r2SCAN+rVV10 run on hydroxylated β-Ga2O3(010) (initially 5.8 terminal and 5.8 bridging OH/nm²) with 8.7 OH/nm² replaced by Br, periodic surface cell, 1.37 nm² in area (remark: a rebuilt layer, which a real surface needn't reach) finished: modification-induced vacuum level shift, measured against the potential deep inside the slab = 1.84 eV
r2SCAN+rVV10 run on (10-10)-oriented wurtzite ZnO with 1.5 HBr/nm² adsorbed on a previously adsorbate-free surface, periodic surface cell, 1.34 nm² in area finished: modification-induced vacuum level shift, measured against the potential deep inside the slab = 0.18 eV
r2SCAN+rVV10 run on initially clean Si(100)-p(2×2) with buckled dimers after adsorption of 3.4 H atoms per nm², periodic surface cell, 1.18 nm² in area (remark: this method missed its lab check on level shifts) finished: modification-induced vacuum level shift, measured against the potential deep inside the slab = -0.21 eV
r2SCAN+rVV10 run on initially bare α-quartz SiO2(0001), closed by siloxane bridges, after adsorbing 3.5 HBr per nm², 1.44 nm² cell (remark: a rebuilt layer, which a real surface needn't reach) finished: modification-induced vacuum level shift, measured against the potential deep inside the slab = -0.59 eV
RPBE//r2SCAN+rVV10 run on initially bare MgO(100) with 0.7 O per nm² removed and 2 F put in place of each, periodic surface cell, 1.41 nm² in area finished: modification-induced vacuum level shift, measured against the potential deep inside the slab = 0.40 eV
rev-vdW-DF2//r2SCAN+rVV10 run on hydroxylated m-HfO2 (-111) surface, terminal OH density 2.3 nm⁻² and bridging OH density 2.3 nm⁻², following replacement of 0.8 OH nm⁻² by Br, periodic surface cell, 1.31 nm² in area finished: modification-induced vacuum level shift, measured against the potential deep inside the slab = -0.12 eV
rev-vdW-DF2//r2SCAN+rVV10 run on restructured amorphous InGaZnO4 bearing OH groups, of which 5.2 per nm² have been replaced with fluorine, periodic surface cell, 1.16 nm² in area (remark: one patch of a glass that a learned potential made) finished: modification-induced vacuum level shift, measured against the potential deep inside the slab = 1.39 eV
RPBE//r2SCAN+rVV10 run on AlN(10-10), with one NH2 on each top Al and one H on each top N, after adsorbing 8.6 HCl per nm², periodic surface cell, 0.93 nm² in area finished: modification-induced vacuum level shift, measured against the potential deep inside the slab = 1.83 eV
rev-vdW-DF2//r2SCAN+rVV10 run on a-TiO2(101) (a = anatase), initially bare, with 7.8 O per nm² each replaced by 2 Cl, periodic surface cell, 1.16 nm² in area (remark: a rebuilt layer, which a real surface needn't reach) finished: modification-induced vacuum level shift, measured against the potential deep inside the slab = 1.24 eV
HSE06//r2SCAN+rVV10 run on hydroxylated rutile SnO2(110), with 4.7 terminal OH and 4.7 bridging OH per nm², after replacing 0.8 OH per nm² by Cl, periodic surface cell, 1.29 nm² in area (remark: sensitive to the slab's thickness) finished: modification-induced vacuum level shift, measured against the potential deep inside the slab = 0.18 eV
HSE06//r2SCAN+rVV10 run on initially bare InP(110), after adsorbing 16.3 H per nm², 1.47 nm² cell (remark: a rebuilt layer, which a real surface needn't reach; r2SCAN+rVV10 missed its lab check on level shifts) finished: modification-induced vacuum level shift, measured against the potential deep inside the slab = -1.16 eV
RPBE//r2SCAN+rVV10 run on Si0.5Ge0.5(100)(2×1) with one Cl per dimer atom, after Cl-to-F exchange of 1.6 Cl/nm², periodic surface cell, 1.23 nm² in area (remark: one random arrangement of the alloy; r2SCAN+rVV10 missed its lab check on level shifts) finished: modification-induced vacuum level shift, measured against the potential deep inside the slab = 0.14 eV